## MgScNO (Pbcm), external pressure of 1.5 GPa
TASK results
remark: doubtful
hole mass (harmonic mean over directions): 0.512 m_e

## TiRu2Ga (Fm-3m), fixed TiCo2Ga cell
GAM results
density of states within about 0.2 eV of the Fermi level: 0.860 states/eV per atom
mean Fermi velocity: 3.338 10⁵ m/s
shear modulus (Hill average): 153.1 GPa
Young's modulus (Hill average): 401.9 GPa
elastic constant C11: 507.1 GPa
elastic constant C12: 281.9 GPa

## InGaAl2BAs5 (Cm)
PET-OMAD-S (machine-learned potential) results
volume: 21.6 Å³/atom

## PbTaNbO6 (P-1), P-1 configuration, 67% heteroatomic pairs
r2SCAN results
mean electron mass: 1.06 m_e